DFT results

At the LAK level, In2AlP2As [P3m1] (-0.8% biaxial strain in the (0001) plane) shows an effective mass of electrons of 0.14 m_e.
According to GLLB-SC, Be2SSe [I-42d] (remark: doubtful) has an effective mass of electrons of 0.36 m_e.
At the HISS level, Fr2AsOF5 [I4mm] (-1.6% uniaxial strain parallel to [110]) shows an effective mass of electrons of 0.55 m_e.
According to MGGAC, MgPb4S2Se3 [R3m] has an effective mass of electrons of 1.05 m_e.
At the MS1 level, Rb4BeAsP [P1] shows an effective mass of electrons of 0.32 m_e.
At the LDA level, CCl3F3Sn [C2/m] (remark: doubtful) shows an effective mass of electrons of 2.42 m_e.
According to rVV10, C23H6F10O2S2 [P-1] (at 2 GPa) has an effective mass of electrons of 5.04 m_e.
According to HISS, CdHgSi2P4 [I-4] has an effective mass of electrons of 0.37 m_e.
According to rev-vdW-DF2, CO2 [P6222] has an effective mass of electrons of 1.24 m_e.
According to r2SCAN+rVV10, silicon diselenide [P-3m1] (+1.5% (0001) biaxial strain) has an effective mass of electrons of 0.32 m_e.
At the PBEsol level, YAuOS [Cmme] shows an effective mass of electrons of 1.19 m_e.
According to r2SCAN, ordered AlAs0.75Sb0.25 [R3m] has an effective mass of electrons of 0.32 m_e.
At the r2SCAN level, KMgBiI6 [P312] (+1.5% biaxial strain in the (0001) plane, other dimensions held) (remark: doubtful) shows an effective mass of electrons of 1.20 m_e.
At the vdW-DF level, Tl4C2SeS5 [C2] (remark: doubtful) shows an effective mass of electrons of 1.08 m_e.
At the PBEsol level, Mg2BeCd3Te6 [P3m1] (-1.5% (0001) biaxial strain) shows an effective mass of electrons of 0.11 m_e.
According to r2SCAN+D3(BJ), AgSbS16F6 [C2/c] (at 1.5 GPa) (remark: doubtful: two programs disagree under rVV10) has an effective mass of electrons of 1.67 m_e.